AgAl4 (R-3m, No. 166), -1.2% strain applied along the [1-100] axis; HSE06 hybrid DFT; calculated E_gap: 0.00 eV
W2MoS4Se2 (P-6m2); rev-vdW-DF2; formation energy: -0.85 eV/atom
Na2InBiI6 (R3, No. 146), biaxially strained by -1% in the (0001) plane; DFT-LDA (remark: doubtful); average electron effective mass: 0.57 m0
UPd2Si2 (I4/mmm, No. 139); LDA+SOC; near-Fermi-level density of states (DOS, window half-width ≈ 0.4 eV): 1.419 states/eV per atom; maximum local spin moment: 1.426 Bohr magnetons; maximum absolute site-resolved orbital moment m_orb: 2.296 Bohr magnetons [expt.: ordered moment 1.9 μB (ThCr2Si2 type, for U, 8 K, elastic neutron scattering)]
Tl2CdTiS4 (I-42m, No. 121); HSE06 hybrid DFT; average electron effective mass: 0.31 m0
CuAg3Si2Se6 (P1, No. 1); DFT (PBEsol); cell length a: 6.916 Å; b: 6.950 Å; unit-cell parameter c: 7.080 Å; ρ: 5.508 g/cm^3; mean distance to the closest neighbouring atom: 2.368 Å; shortest bond length from Si to its first coordination sphere: 2.236 Å
Cu2O (copper(I) oxide) (Fm-3m, No. 225); PBEsol+SOC; near-Fermi-level density of states (DOS, window half-width ≈ 0.2 eV): 1.276 states/eV per atom; Fermi-surface average of vF: 1.048 10⁵ m/s
Ta3NbRu2 (Pm, No. 6); r2SCAN meta-GGA; cell length a: 4.502 Å; b: 4.516 Å; unit-cell parameter c: 5.362 Å; ρ: 14.06 g/cm^3; mean distance to the closest neighbouring atom: 2.743 Å
AuZn5 (P4/mmm, No. 123); TPSS (remark: doubtful: it includes the strain energy of another functional's geometry); E − E(Cmmm): 42.63 meV/atom
SrGdF5 (P4/mmm, No. 123); PBEsol+SOC; maximum local spin moment: 6.751 Bohr magnetons; maximum absolute site-resolved orbital moment m_orb: 0.014 Bohr magnetons
Rb2SrSn2S4 (C2/m, No. 12); TM; calculated E_gap: 0.90 eV
Ga2Se2Te (I41md, No. 109), biaxially strained by -0.75% in the (001) plane; DFT-LDA; mh* (harmonic average over directions): 0.336 m0; strain energy: 0.661 meV/atom; average in-plane normal stress (+ tensile, − compressive): -0.526 GPa
MgZnNa4Si2Se8 (Amm2, No. 38), pressurized to 2 GPa; HSE06 hybrid DFT; calculated E_gap: 2.33 eV
Ba2ScBiO6 (R-3); TASK (remark: doubtful); mh* (harmonic average over directions): 1.285 m0
C3I3N3 (R-3c, No. 167), pressurized to 3 GPa; DFT-LDA (remark: doubtful); mh* (harmonic average over directions): 1.022 m0
Ru3CuGa4 (R-3m, No. 166); SevenNet-l3i5 (machine-learned potential) (remark: without LO-TO splitting); maximum zone-center phonon frequency (no LO-TO splitting): 199 1/cm
Hg2Sn2AsSb3 (Cm); DFT (PBEsol); near-Fermi-level density of states (DOS, window half-width ≈ 0.4 eV): 0.177 states/eV per atom; total energy with respect to the C2-ordered phase: 23.24 meV/atom
Hf2Ag (Cmmm); HSE06 hybrid DFT; cell volume per atom: 20.6 Å³/atom
Ni12AlSi3 (P4/mmm, No. 123); r2SCAN meta-GGA; cell length a: 3.478 Å; unit-cell parameter c: 13.92 Å; ρ: 8.040 g/cm^3; mean distance to the closest neighbouring atom: 2.435 Å; shortest bond length from Al to its first coordination sphere: 2.460 Å; longest Al–neighbour distance in the first coordination sphere: 2.506 Å
C14H8Se2 (Pbca, No. 61), pressurized to 4 GPa; r2SCAN+rVV10; calculated E_gap: 2.21 eV
In2GaBP4 (Aem2, No. 39); r2SCAN meta-GGA; calculated E_gap: 0.80 eV
ScB2N3 (P63/m, No. 176); rVV10; calculated minimum direct energy gap: 2.167 eV
SrMg2Hg6 (Immm, No. 71), biaxially strained by +1.2% in the (001) plane; HSE06 hybrid DFT; cell volume per atom: 25.7 Å³/atom
C8H2F4O4 (C2/m, No. 12); SevenNet-0+D3(BJ) (machine-learned potential) (remark: doubtful: it relaxed to a cell whose proportions differ from the given one's by over 8%; without LO-TO splitting); maximum zone-center phonon frequency (no LO-TO splitting): 2431 1/cm
AlN (aluminum nitride) (Fm-3m, No. 225), -1.5% strain applied along the [001] axis; TASK; calculated E_gap: 6.42 eV [expt.: unstrained AlN (wurtzite, P63mc): band gap 6.2 eV (300 K, direct)]
HfNbO4 (I-4m2, No. 119); DFT-LDA (remark: doubtful: it includes the strain energy of another functional's geometry); formation energy: -3.28 eV/atom
Ba5SrLa2In8 (I4/mmm, No. 139); DFT (PBEsol); formation energy: -0.45 eV/atom
BaRhPb3 (I4mm, No. 107); vdW-DF-C09; cell volume per atom: 28.9 Å³/atom
AuCu2Sn3 (P63/mmc, No. 194); r2SCAN meta-GGA; formation energy: -0.06 eV/atom
Nb3GaC2 (P63/mmc, No. 194); r2SCAN+rVV10; near-Fermi-level density of states (DOS, window half-width ≈ 0.4 eV): 0.291 states/eV per atom
C4H10F4GeS2 (P21/c, No. 14), pressurized to 4.5 GPa; HSE06+D3(BJ); calculated E_gap: 6.06 eV
Ti3VC2P2 (P3m1, No. 156); DFT (PBEsol); cell volume per atom: 11.8 Å³/atom